Calculated properties

a-SiO<sub>2</sub> (4.1 OH/nm²), band of the O-H stretch of hydrogen-bonded OH bonded to Si (the lower in wavenumber of 2 such; one mode per cell) at the reacting site before the step O-H* + SiMe3(NMe2) → O-SiMe2(NMe2)* + CH4, A<sub>cell</sub> = 1.5 nm² / DFT-PBEsol (remark: not checked against measurements; one small patch, and a learned potential made the glass; rough, from few k-points) / per-cell infrared absorption intensity summed over x and y in the surface plane 2600 km/mol